Calculated properties

With rev-vdW-DF2, we obtain for Zr2Pt2Se5Te3 (Pm) (-0.8% uniaxial strain along [100]) a density of states within about 0.4 eV of the Fermi level of 0.279 states/eV per atom, an energy relative to the unstrained cell of 0.378 meV/atom and a uniaxial stress, positive in tension of -0.598 GPa. With PBEsol+DMFT, we obtain for Sn<sub>2</sub>Rh (Cmce, No. 64) (+2% strain applied along the [100] axis) a largest lasting moment of a d shell in the paramagnet of 0.031 μB, a largest instantaneous moment of a d shell of 1.130 μB and a mass enhancement of the quasiparticles of 1.038.